Computed values

| Formula | System | Theory | Remark | Result |
|---|---|---|---|---|
| bare amorphous HfO2 | reaction [C6H5N]H* + Hf(NMe2)4 → [C6H5N]Hf(NMe2)3* + HNMe2 (Hf(NMe2)4 = tetrakis(dimethylamido)hafnium) at a full inhibitor layer of aniline (bound by aniline → C6H6N* + H*; 1.7 per nm²), less one molecule per cell,, 1.19 nm² cell, gas at 10 Pa | transition-state theory on HSE06-D3(BJ)//r²SCAN+rVV10 | not checked against measurements; one patch of a glass that a learned potential made; the reference layer relaxed to a lower form; with estimated vibrations | log10 of the rate constant of the reaction from the adsorbed state in s⁻¹ (250 °C) -0.1 |
| methylated amorphous SiO<sub>2</sub> with 2.8 Si-CH<sub>3</sub>/nm² and 1.4 OH/nm² (model of SiOCH) | reaction O-[C3H9Si]* + Ir(MeCp)(chd) → O-Ir(chd)* + [C3H9Si]MeCp (Ir(MeCp)(chd) = (1,3-cyclohexadiene)(methylcyclopentadienyl)iridium) at a full inhibitor layer of (dimethylamino)trimethylsilane (bound by SiMe3(NMe2) + H* → SiC3H9* + C2H7N; 0.7 per nm²), 10 Pa gas pressure, 1.45 nm² cell | transition-state theory on HSE06-D3(BJ)//r²SCAN+rVV10 | not checked against measurements; a higher saddle may lie on the way; one patch of a glass that a learned potential made; the slab may have a lower form; with estimated vibrations | log10 of the rate constant of the reaction from the adsorbed state in s⁻¹ (250 °C) -21.4 |
| bare W(110) slab | reaction WF6 → WF5* + F* at a full inhibitor layer of bis(dimethylamino)dimethylsilane (bound by SiMe2(NMe2)2 → SiC4H12N* + C2H6N*; 1.3 per nm²), less one molecule per cell,, 10 Pa gas pressure, 1.48 nm² cell | transition-state theory on rev-vdW-DF2//r²SCAN+rVV10 | not checked against measurements; with estimated vibrations | log10 of the rate constant of the reaction from the adsorbed state in s⁻¹ (400 °C) 9.7 |